Simulation summary

Pr2O2Te (I4/mmm), holes in the valence band | r2SCAN + spin-orbit coupling | maximum PF/τ at room temperature 43 ×10¹⁰ W/(m K² s) | maximum PF/τ at 600 K 87 ×10¹⁰ W/(m K² s) | maximum PF/τ at 900 K 120 ×10¹⁰ W/(m K² s)
BaGaAsO (P63mc), at 300 K | r²SCAN | a-axis lattice thermal conductivity of a single 100 nm grain 5.2 W/(m·K) | b-axis κ_ph within one 100 nm crystallite 5.2 W/(m·K) | grain-interior phonon thermal conductivity parallel to c at 100 nm grain size 2.2 W/(m·K)